Calculated properties

DFT (PBEsol) predicts that TaOsSb (space group F-43m) (remark: without LO-TO splitting) has a top optical phonon of 201 cm⁻¹. DFT (PBEsol) gives Ba2CdZnO2S2 (space group P3m1) (remark: without LO-TO splitting) a top optical phonon of 574 cm⁻¹. EAM (force field) gives Ti6CoCu5 (space group Cmm2) (remark: without LO-TO splitting) a top optical phonon of 280 cm⁻¹. MACE-MPA-0 (machine-learned potential) gives ScZr2Co (space group Pnma) (remark: without LO-TO splitting) a top optical phonon of 218 cm⁻¹. DFT (PBEsol) gives BaLaAu4 (space group P6/mmm) (remark: without LO-TO splitting) a top optical phonon of 125 cm⁻¹. PET-MAD-S 1.6 (machine-learned potential) gives Nb5Ir4Rh (space group P4/mmm) (remark: without LO-TO splitting) a top optical phonon of 256 cm⁻¹. PET-OMAD-S (machine-learned potential) gives Pd8Ga2Ge (space group Immm) (remark: without LO-TO splitting) a top optical phonon of 229 cm⁻¹. DFT (PBEsol) predicts that Hf6MoAl (space group I4/mmm) (remark: without LO-TO splitting) has a top optical phonon of 313 cm⁻¹. DFT (PBEsol) predicts that Ti4NiAl7 (space group Immm) (remark: without LO-TO splitting) has a top optical phonon of 358 cm⁻¹. PET-OMAD-S (machine-learned potential) predicts that RbZnInAs2 (space group C2/m) (remark: without LO-TO splitting) has a top optical phonon of 219 cm⁻¹. MACE-MPA-0 (machine-learned potential) gives ZrCuSn (space group P6_3mc) (remark: without LO-TO splitting) a top optical phonon of 205 cm⁻¹. DFT (PBEsol) gives V2MoCr (space group P4/mmm) (remark: without LO-TO splitting) a top optical phonon of 331 cm⁻¹. DFT (PBEsol) predicts that Ir4CuAl5 (space group P4/mmm) (remark: without LO-TO splitting) has a top optical phonon of 435 cm⁻¹. MACE-MPA-0 (machine-learned potential) gives Ni3Cu7 (space group C2/m) (remark: without LO-TO splitting) a top optical phonon of 246 cm⁻¹. EAM (force field) gives Ti2Ag5 (space group I4/mmm) (remark: without LO-TO splitting) a top optical phonon of 257 cm⁻¹. DFT (PBEsol) gives Mg2ZnSi (space group Amm2) (remark: without LO-TO splitting) a top optical phonon of 324 cm⁻¹. MACE-MPA-0 (machine-learned potential) predicts that Cr2NbMoN4 (space group P3m1) (remark: without LO-TO splitting) has a top optical phonon of 569 cm⁻¹. DFT (PBEsol) predicts that Sc4GeO8 (space group C2/m) (remark: without LO-TO splitting) has a top optical phonon of 700 cm⁻¹. MACE-MPA-0 (machine-learned potential) gives V2WMo2 (space group R-3m) (remark: without LO-TO splitting) a top optical phonon of 259 cm⁻¹. EAM (force field) gives Ta5Mo2 (space group C2/m) (remark: without LO-TO splitting) a top optical phonon of 205 cm⁻¹. DFT (PBEsol) gives La2Sc2Sb2P (space group I4/mmm) (remark: without LO-TO splitting) a top optical phonon of 521 cm⁻¹. PET-OMAD-S+D3(BJ) (machine-learned potential) predicts that ZrSn2S6 (space group P-31m) (remark: without LO-TO splitting) has a top optical phonon of 337 cm⁻¹. MACE-MPA-0 (machine-learned potential) gives Sc4Bi2O (space group I4/mmm) (remark: without LO-TO splitting) a top optical phonon of 400 cm⁻¹. DFT (PBEsol) predicts that ScTiCo2 (space group Fm-3m) (remark: without LO-TO splitting) has a top optical phonon of 292 cm⁻¹. PET-OMAD-S (machine-learned potential) gives CaPd2SiP (space group I4mm) (remark: without LO-TO splitting) a top optical phonon of 433 cm⁻¹. DFT (PBEsol) gives Sc2Ni6B (space group Fm-3m) (remark: without LO-TO splitting) a top optical phonon of 626 cm⁻¹. PET-OMat-S (machine-learned potential) gives CdSn3Se4 (space group R-3m) (remark: without LO-TO splitting) a top optical phonon of 154 cm⁻¹. DFT (PBEsol) predicts that NbMo2 (space group I4/mmm) (remark: without LO-TO splitting) has a top optical phonon of 262 cm⁻¹. DFT (PBEsol) predicts that LuCuO2 (space group R-3m) (remark: without LO-TO splitting) has a top optical phonon of 685 cm⁻¹. PET-OMat-S (machine-learned potential) predicts that Ti2TaNb8 (space group C2/m) (remark: without LO-TO splitting) has a top optical phonon of 192 cm⁻¹. DFT (PBEsol) predicts that FePtPdNi (space group I-4m2) (remark: without LO-TO splitting) has a top optical phonon of 238 cm⁻¹. PET-OMat-S (machine-learned potential) gives Fe3GaAl2 (space group P4/mmm) (remark: without LO-TO splitting) a top optical phonon of 329 cm⁻¹.